{"formula": "BaInIO6", "sg": "P312, No. 149", "xc": "r²SCAN", "formation energy from the elements [eV per atom]": -1.52}
{"formula": "Mn2Ru", "sg": "Cmcm, No. 63", "xc": "r²SCAN", "magnetic moment at the Ru site [μ_B]": 0.10}